Calculated properties

According to r²SCAN+D3(BJ), C4H8N3O4As (#1) has a lattice constant a of 4.569 Å, a lattice constant c of 6.685 Å, a density of 2.050 g/cm³, a mean distance to the nearest neighbour of 1.175 Å, a shortest distance from As to its first shell of neighbours of 1.497 Å and a longest distance from As to its first shell of neighbours of 1.732 Å.
At the r²SCAN level, SrCu6F8 (#148) (+1.5% biaxial strain in the (0001) plane) shows a lattice constant a of 8.671 Å, a lattice constant c of 8.678 Å, a density of 5.474 g/cm³, a mean distance to the nearest neighbour of 2.002 Å, a shortest distance from Cu to its first shell of neighbours of 1.957 Å and a longest distance from Cu to its first shell of neighbours of 2.163 Å.